DFT results

When a Zn atom (bonded to 4 O at 1.92 to 1.99 Å) in amorphous phase of In-Ga-Zn-O with 1:3:6 cation stoichiometry (defect-free, melt-quenched sample 7) is calculated with LAK on r²SCAN geometries (remark: such values missed their lab check; a learned potential made the glass), the zinc-67 quadrupolar coupling C_Q is 16.2 MHz.

When a Zn atom (bonded to 4 O; 3.88 Å from the defect) (the higher in coupling of 2 such) at an O vacancy (charge 0; the missing O was bonded to 4 Zn; nearest metals Zn at 1.6 Å, Zn at 1.7 Å, Zn at 1.8 Å, Zn at 2.4 Å and Zn at 3.4 Å) in amorphous In-Zn oxide (In:Zn = 1:2) is calculated with r²SCAN (remark: such values missed their lab check; a learned potential made the glass), the zinc-67 quadrupolar coupling C_Q is 17.7 MHz and the quadrupole asymmetry parameter η is 0.09.

We ran r²SCAN on a Zn atom (neighbours O at 1.83 and 2.01 Å; H at 1.54 Å; nearest metal Ga at 3.03 Å; 1.54 Å from the defect) at an O vacancy holding one H (charge +1; as H on metal; the missing O was bonded to 1 Ga and 3 Zn; nearest metals Zn at 2.0 Å, Zn at 2.0 Å, Ga at 2.1 Å, Zn at 2.1 Å and Ga at 3.2 Å) in gallium zinc oxide (amorphous, 1 Ga per 1 Zn) (remark: such values missed their lab check; a learned potential made the glass) and found that its zinc-67 quadrupolar coupling C_Q is 50.3 MHz and its quadrupole asymmetry parameter η is 0.78.

We ran r²SCAN on a Zn atom (neighbours O at 1.90, 1.99 and 2.10 Å; H at 1.61 Å; nearest metal Zn at 2.63 Å; 1.61 Å from the defect) at an O vacancy holding one H (charge +1; as H on metal; the missing O was bonded to 1 In and 3 Zn; nearest metals Zn at 2.1 Å, Zn at 2.2 Å, Zn at 2.4 Å, In at 2.4 Å and Zn at 3.1 Å) in indium zinc oxide (amorphous, 1 In per 5 Zn) (remark: such values missed their lab check; a learned potential made the glass; the sign means little, as η is near 1) and found that its zinc-67 quadrupolar coupling C_Q is -22.9 MHz and its quadrupole asymmetry parameter η is 0.96.

We ran HSE06 on r²SCAN geometries on a Zn atom (bonded to 4 O; 2.44 Å from the defect) at interstitial H (charge -1; as H on metal; nearest metals Zn at 1.6 Å, Zn at 2.0 Å, Zn at 2.4 Å, Ga at 2.5 Å and Ga at 2.9 Å) in gallium zinc oxide (amorphous, 1 Ga per 2 Zn) (remark: such values missed their lab check; a learned potential made the glass; usually not the lowest form at this charge; includes a lasting rearrangement of the glass) and found that its zinc-67 quadrupolar coupling C_Q is 19.7 MHz.

We ran r²SCAN on a Zn atom (neighbours O at 1.89, 1.98 and 2.02 Å; H at 1.69 Å; nearest metal In at 2.88 Å; 1.69 Å from the defect) at interstitial H (charge -1; as H on metal; nearest metals Zn at 1.7 Å, In at 2.0 Å, Zn at 2.5 Å, Zn at 3.2 Å and In at 3.3 Å) in amorphous In-Zn oxide (In:Zn = 5:1) (remark: such values missed their lab check; a learned potential made the glass; usually not the lowest form at this charge) and found that its zinc-67 quadrupolar coupling C_Q is 14.9 MHz and its quadrupole asymmetry parameter η is 0.79.

When a Zn atom (bonded to 5 O; 3.51 Å from the defect) at interstitial H (charge +1; as a hydroxyl; nearest metals Zn at 2.3 Å, Zn at 2.5 Å, In at 2.8 Å, In at 2.8 Å and In at 3.0 Å) in amorphous In-Zn oxide (In:Zn = 1:3) is calculated with LAK on r²SCAN geometries (remark: such values missed their lab check; a learned potential made the glass; includes a lasting rearrangement of the glass), the zinc-67 quadrupolar coupling C_Q is 7.6 MHz.

We ran r²SCAN on a Zn atom (bonded to 3 O; to 4 O without the defect; 1.68 Å from the defect) at an O vacancy (charge 0; the missing O was bonded to 4 Zn; nearest metals Zn at 1.6 Å, Zn at 1.6 Å, Zn at 1.7 Å, Zn at 2.1 Å and Ga at 3.5 Å) in amorphous phase of In-Ga-Zn-O with 5:1:6 cation stoichiometry (remark: such values missed their lab check; a learned potential made the glass) and found that its zinc-67 quadrupolar coupling C_Q is 9.1 MHz and its quadrupole asymmetry parameter η is 0.28.

When a Zn atom (bonded to 4 O; to 5 O without the defect; 3.01 Å from the defect) at an O vacancy (charge 0; the missing O was bonded to 4 Zn; nearest metals Zn at 1.5 Å, Zn at 1.7 Å, Zn at 2.4 Å, Zn at 2.9 Å and Zn at 3.0 Å) in amorphous Ga-Zn oxide (Ga:Zn = 1:5) is calculated with LAK on r²SCAN geometries (remark: such values missed their lab check; a learned potential made the glass; includes a lasting rearrangement of the glass), the zinc-67 quadrupolar coupling C_Q is -10.7 MHz.

When a Zn atom (bonded to 5 O at 1.88 to 2.29 Å) in indium zinc oxide (amorphous, 2 In per 1 Zn) (defect-free, melt-quenched sample 8) is calculated with LAK on r²SCAN geometries (remark: such values missed their lab check; a learned potential made the glass), the zinc-67 quadrupolar coupling C_Q is -20.4 MHz.

When a Zn atom (bonded to 5 O; 3.64 Å from the defect) at interstitial H (charge +1; as a hydroxyl; nearest metals In at 2.5 Å, Zn at 2.6 Å, In at 2.6 Å, Zn at 2.7 Å and Zn at 2.8 Å) in amorphous In-Ga-Zn oxide (In:Ga:Zn = 2:1:3) is calculated with LAK on r²SCAN geometries (remark: such values missed their lab check; a learned potential made the glass; the sign means little, as η is near 1), the zinc-67 quadrupolar coupling C_Q is 15.1 MHz.

We ran r²SCAN on a Zn atom (bonded to 3 O and 1 H; to 4 O without the defect; 1.73 Å from the defect) at an O vacancy holding two H (charge 0; as two H on metals; the missing O was bonded to 2 In and 2 Zn; nearest metals In at 2.1 Å, Zn at 2.3 Å, In at 2.4 Å, Zn at 2.6 Å and Zn at 3.7 Å) in amorphous phase of In-Ga-Zn-O with 5:1:3 cation stoichiometry (remark: such values missed their lab check; a learned potential made the glass) and found that its zinc-67 quadrupolar coupling C_Q is -36.3 MHz and its quadrupole asymmetry parameter η is 0.43.

When a Zn atom (bonded to 5 O; 2.53 Å from the defect) at interstitial H (charge +1; as a hydroxyl; nearest metals Zn at 2.5 Å, Zn at 2.6 Å, In at 2.8 Å, In at 2.8 Å and In at 3.2 Å) in amorphous In-Ga-Zn oxide (In:Ga:Zn = 2:1:2) is calculated with HSE06 on r²SCAN geometries (remark: such values missed their lab check; a learned potential made the glass; includes a lasting rearrangement of the glass), the zinc-67 quadrupolar coupling C_Q is -13.5 MHz.

When a Zn atom (bonded to 4 O at 1.88 to 2.22 Å) in gallium zinc oxide (amorphous, 2 Ga per 1 Zn) (defect-free, melt-quenched sample 7) is calculated with LAK on r²SCAN geometries (remark: such values missed their lab check; a learned potential made the glass), the zinc-67 quadrupolar coupling C_Q is -30.9 MHz.

When a Zn atom (bonded to 4 O; 2.45 Å from the defect) at interstitial H (charge +1; as a hydroxyl; nearest metals Zn at 2.3 Å, Zn at 2.5 Å, In at 2.6 Å, In at 2.8 Å and In at 2.8 Å) in amorphous phase of In-Ga-Zn-O with 3:1:1 cation stoichiometry is calculated with HSE06 on r²SCAN geometries (remark: such values missed their lab check; a learned potential made the glass; includes a lasting rearrangement of the glass), the zinc-67 quadrupolar coupling C_Q is 24.2 MHz.

When a Zn atom (bonded to 4 O; 2.42 Å from the defect) (the higher in coupling of 2 such) at interstitial H (charge +1; as a hydroxyl; nearest metals Ga at 2.2 Å, Zn at 2.4 Å, Zn at 2.4 Å, Zn at 2.5 Å and In at 2.7 Å) in a-InGaZnO4 obtained at a quenching rate of 3 K ps⁻¹ is calculated with LAK on r²SCAN geometries (remark: such values missed their lab check; a learned potential made the glass; the sign means little, as η is near 1), the zinc-67 quadrupolar coupling C_Q is -9.4 MHz.

We ran LAK on r²SCAN geometries on a Zn atom (bonded to 4 O; 3.74 Å from the defect) at an O vacancy (charge 0; the missing O was bonded to 2 Ga and 1 Zn; nearest metals Zn at 1.6 Å, Ga at 1.7 Å, Ga at 1.7 Å, Ga at 3.2 Å and Ga at 3.7 Å) in gallium zinc oxide (amorphous, 5 Ga per 1 Zn) (remark: such values missed their lab check; a learned potential made the glass) and found that its zinc-67 quadrupolar coupling C_Q is 16.2 MHz.

When a Zn atom (with a share of the trapped electrons; neighbours O at 1.94, 1.96 and 2.13 Å; nearest metal Zn at 2.53 Å; 1.61 Å from the defect) at an O vacancy (charge 0; the missing O was bonded to 1 In and 2 Zn; nearest metals Zn at 1.6 Å, Zn at 1.7 Å, In at 1.8 Å, Zn at 2.8 Å and In at 3.0 Å) in amorphous phase of In-Ga-Zn-O with 1:1:4 cation stoichiometry is calculated with r²SCAN (remark: such values missed their lab check; a learned potential made the glass), the zinc-67 quadrupolar coupling C_Q is 14.3 MHz and the quadrupole asymmetry parameter η is 0.47.

When a Zn atom (bonded to 4 O at 1.88 to 2.14 Å) in indium zinc oxide (amorphous, 1 In per 1 Zn) (defect-free, melt-quenched sample 5) is calculated with r²SCAN with semicore states (remark: such values missed their lab check; a learned potential made the glass), the zinc-67 quadrupolar coupling C_Q is 26.2 MHz.

When a Zn atom (bonded to 4 O; 3.44 Å from the defect) at an O vacancy holding two H (charge 0; as two H on metals; the missing O was bonded to 2 In and 1 Ga; nearest metals Ga at 1.8 Å, In at 2.1 Å, In at 2.5 Å, Ga at 3.0 Å and Zn at 3.0 Å) in amorphous phase of In-Ga-Zn-O with 2:3:1 cation stoichiometry is calculated with LAK on r²SCAN geometries (remark: such values missed their lab check; a learned potential made the glass), the zinc-67 quadrupolar coupling C_Q is 6.6 MHz.

We ran HSE06 on r²SCAN geometries on a Zn atom (bonded to 4 O; 2.56 Å from the defect) at interstitial H (charge -1; as a hydroxyl; nearest metals Zn at 2.5 Å, Zn at 2.6 Å, Zn at 2.6 Å, Zn at 2.6 Å and In at 2.7 Å) in amorphous phase of In-Ga-Zn-O with 1:1:2 cation stoichiometry (remark: such values missed their lab check; a learned potential made the glass; it may ionize in a larger cell; metals trap two of the electrons, and in HSE06 such forms are almost never as stable as charge +1; includes a lasting rearrangement of the glass) and found that its zinc-67 quadrupolar coupling C_Q is 27.2 MHz.